First-principles data

Within r²SCAN+rVV10, the band of the twist of NH2 bonded to N and Ru (mixed with the bend of NH bonded to N and Ru; rock of NH2 bonded to N and Ru; one mode per cell) at the reacting site after the step O-Ru(EtCp)* + N2H4 → O-Ru(NHNH2)* + EtCpH (earlier: Ru(EtCp)(dmpd) binds at O-H and loses dmpd as Hdmpd; dmpd = 2,4-dimethylpentadienyl) on OH-terminated α-cristobalite SiO₂(101) with 4.9 single Si-OH groups per nm² (cell area 1.6 nm²) (remark: the product may have lower forms) is found to have a fraction of the band's vibrational character from the assigned motion of 41 %.